Compound	Case	Method	Remark	Shortest Mo–Mo bond [angstrom]	Largest bonded Mo–Mo distance [angstrom]	Length of the Mo-C bond to the adsorbed species [angstrom]	Length of the Mo-O bond to the adsorbed species [angstrom]
bare Mo(110)	surface Mo atom (bonded to 10 Mo, and to C and 2 O of the adsorbate; 0.1 Å above the adsorbate-free surface's top heavy atom) beside intact adsorbed CO2, coverage 0.89 per nm²	r2SCAN+rVV10	at best metastable, as a reacted form is lower	2.70	3.19	2.22	2.27